Calculated properties

When detachment of the CCHCHCHCH ring from Ir(cyclo[CCHCHCHCH])(CO)2* on Ir(211), with the ring and Ir(CO)2 both remaining adsorbed is calculated with harmonic transition-state theory on r2SCAN+rVV10//rev-vdW-DF2 (remark: the same calculation in rev-vdW-DF2 missed its lab check on barriers; an adsorbate's ring lies on the surface, and has nearly left its metal; no saddle, and the path may rise further), the 200 °C forward rate constant, log10(k/s⁻¹) is 7.5, the 300 °C forward rate constant, log10(k/s⁻¹) is 8.3 and the 400 °C forward rate constant, log10(k/s⁻¹) is 9.0.
We ran harmonic transition-state theory on RPBE//rev-vdW-DF2 on the reaction Rh(hfac)(CO)2* → Rh(CO)2* + hfac* on Rh(111) precovered with 2.5 CH3 per nm² (1.57 nm² cell, hfac: hexafluoroacetylacetonate) (remark: the barrier may be too high, as the path starts above the reactants' lowest state; the search may have missed a lower arrangement of the layer; may be too fast, as any rise to the separated fragments isn't counted) and found that its 200 °C forward rate constant, log10(k/s⁻¹) is 6.9, its 300 °C forward rate constant, log10(k/s⁻¹) is 8.1, its 400 °C forward rate constant, log10(k/s⁻¹) is 9.0 and its log10(reaction probability per collision from the gas) at 300 °C, site blocking by the layer ignored is -7.7.
We ran harmonic transition-state theory on RPBE//rev-vdW-DF2 on the elementary step CH3CH2I* → C2H5* + I* on the Ru(0001) surface precovered by 3.1 Me-amd nm⁻² (1.59 nm² cell, Me-amd: N,N'-dimethylacetamidinate) (remark: the reactant is unbound in this method, so this means little) and found that its 200 °C forward rate constant, log10(k/s⁻¹) is 8.2, its 300 °C forward rate constant, log10(k/s⁻¹) is 9.0 and its 400 °C forward rate constant, log10(k/s⁻¹) is 9.5.
When the elementary step *CH4 → *CH3 + *H on tetragonal-phase MoSi2(110) with mixed Mo/Si termination is calculated with harmonic transition-state theory on RPBE//rev-vdW-DF2 (remark: the reactant is unbound in this method, so this means little), the 200 °C forward rate constant, log10(k/s⁻¹) is 1.8, the 300 °C forward rate constant, log10(k/s⁻¹) is 3.5 and the 400 °C forward rate constant, log10(k/s⁻¹) is 4.7.
When the loss of one O atom from adsorbed MoOF4 to the Mo(110) surface, leaving MoF4* and O*, at a silicon precoverage of 10.7 atoms per nm² (surface cell area 1.12 nm²) is calculated with harmonic transition-state theory on RPBE//rev-vdW-DF2 (remark: the path may rise further; only an estimate, as no saddle converged; may be too fast, as any rise to the separated fragments isn't counted; further bonds break past the saddle), the 200 °C forward rate constant, log10(k/s⁻¹) is 8.4, the 300 °C forward rate constant, log10(k/s⁻¹) is 9.0, the 400 °C forward rate constant, log10(k/s⁻¹) is 9.5 and the log10 of the reactive sticking coefficient at 300 °C is -5.0.
We ran harmonic transition-state theory on r2SCAN+rVV10//rev-vdW-DF2 on Al(CH3)3* → Al(CH3)2* + CH3* over IrAl(110) terminated by Al and Ir, CH3 precoverage 7.8 nm⁻² (surface cell area 1.02 nm²) (remark: the same calculation in rev-vdW-DF2 missed its lab check on clean surfaces' barriers; an adsorbed state may be short-lived; the surface itself rearranges; the layer rearranges into a higher form than its reference, and a lower one may exist; getting through the layer probably has a higher barrier; no saddle was found on the path) and found that its 200 °C forward rate constant, log10(k/s⁻¹) is -6.9, its 300 °C forward rate constant, log10(k/s⁻¹) is -3.9, its 400 °C forward rate constant, log10(k/s⁻¹) is -1.9 and its log10(k_rev/s⁻¹) at 300 °C, per site at unit coverages is 5.1.
We ran harmonic transition-state theory on RPBE//rev-vdW-DF2 on the reaction Si3H8* → SiH3SiH2* + SiH3* on Co/Si-terminated CoSi(100) precovered with 2.6 acac per nm² (1.56 nm² cell, acac: acetylacetonate) (remark: an adsorbate has partly split; it may split as it lands) and found that its 200 °C forward rate constant, log10(k/s⁻¹) is 0.5, its 300 °C forward rate constant, log10(k/s⁻¹) is 2.6 and its 400 °C forward rate constant, log10(k/s⁻¹) is 4.1.
We ran harmonic transition-state theory on optB88-vdW//rev-vdW-DF2 on CH3CH(CH3)NC(CH2)NC(CH2)CH3(ads) → CH3C(CH2)NC(CH2)NC(CH3)CH3(ads) + H(ads) on Al/Cu-terminated η2-CuAl(001) in the b < c < a axis setting (remark: the same calculation in rev-vdW-DF2 missed its lab check on barriers) and found that its 200 °C forward rate constant, log10(k/s⁻¹) is 0.7, its 300 °C forward rate constant, log10(k/s⁻¹) is 2.9, its 400 °C forward rate constant, log10(k/s⁻¹) is 4.4 and its log10(k_rev/s⁻¹) at 300 °C, per site at unit coverages is 7.0.